Simulation summary

compound	space group	case	theory	result
GeSiO4	Cmmm	+1% uniaxial strain along [100]	GGA-PBE	strain energy E_s 1.049 meV/atom; uniaxial stress (tension positive) 4.232 GPa
Hf2SrBaO6	P4/mmm, No. 123	(001) in-plane biaxial strain of +3%, no out-of-plane cell relaxation	PET-MAD-S 1.6+D3(BJ) (machine-learned potential)	strain energy E_s 30.94 meV/atom; average in-plane stress (tensile positive) 10.89 GPa